unimolecular rate theory on ωB97M(2)//PBE0-D3(BJ) run on gaseous SiBr2(CH3)2, 10 Pa in 100 Pa of N2 (remark: the same calculation in ωB97M-V missed its lab check on main-group rates; faster routes may be missing) finished: log10 k_uni (k_uni in s⁻¹, summed over all one-step decomposition channels) at 100 °C = -30.8, log10 k_uni (k_uni in s⁻¹, summed over all one-step decomposition channels) at 200 °C = -21.3, log10 k_uni (k_uni in s⁻¹, summed over all one-step decomposition channels) at 300 °C = -15.2, log10 k_uni (k_uni in s⁻¹, summed over all one-step decomposition channels) at 400 °C = -10.7, thermal decomposition temperature, defined by k = 0.01 s⁻¹ for total one-step unimolecular decomposition = 705 °C
unimolecular rate theory on PBE0-D3(BJ) run on gaseous Al(C2H5)2(CH3O), 10 Pa mixed with 100 Pa of N2 (remark: the same calculation in ωB97M-V missed its lab check on main-group rates) finished: log10 k_uni (k_uni in s⁻¹, summed over all one-step decomposition channels) at 100 °C = -7.9, log10 k_uni (k_uni in s⁻¹, summed over all one-step decomposition channels) at 200 °C = -3.6, log10 k_uni (k_uni in s⁻¹, summed over all one-step decomposition channels) at 300 °C = -0.7, log10 k_uni (k_uni in s⁻¹, summed over all one-step decomposition channels) at 400 °C = 1.3, thermal decomposition temperature, defined by k = 0.01 s⁻¹ for total one-step unimolecular decomposition = 250 °C
unimolecular rate theory on ωB97M(2)//PBE0-D3(BJ) run on gaseous SiF(CH3)3, 10 Pa mixed with 100 Pa of N2 (remark: the same calculation in ωB97M-V missed its lab check on main-group rates; faster routes may be missing) finished: log10 k_uni (k_uni in s⁻¹, summed over all one-step decomposition channels) at 100 °C = -34.4, log10 k_uni (k_uni in s⁻¹, summed over all one-step decomposition channels) at 200 °C = -24.2, log10 k_uni (k_uni in s⁻¹, summed over all one-step decomposition channels) at 300 °C = -17.4, log10 k_uni (k_uni in s⁻¹, summed over all one-step decomposition channels) at 400 °C = -12.3, thermal decomposition temperature, defined by k = 0.01 s⁻¹ for total one-step unimolecular decomposition = 740 °C